Simulation summary

HF adsorbed on Al-terminated Al3Ta(110) was studied in rev-vdW-DF2, where its intramolecular F–H bond length of the adsorbed species equals 0.95 angstrom.

Within rev-vdW-DF2, HF adsorbed on Si-terminated NbSi2(10-12) is found to have an intramolecular F–H bond length of the adsorbed species of 0.95 angstrom.

HF adsorbed on the Ru(0001) surface was studied in rev-vdW-DF2, where its intramolecular F–H bond length of the adsorbed species equals 0.95 angstrom.

Within rev-vdW-DF2, HF on the Si-terminated tetragonal MoSi2(112) surface at an initial F coverage of 14.5 atoms/nm² (surface cell area 1.24 nm²) (remark: the surface itself rearranges; an adsorbed state may be short-lived; the layer has a lower arrangement that the search missed; may include a further rebuilding of the surface) is found to have an intramolecular F–H bond length of the adsorbed species of 0.94 angstrom.

Within rev-vdW-DF2, HF on Si-terminated Mo3Si(110) is found to have an intramolecular F–H bond length of the adsorbed species of 0.95 angstrom.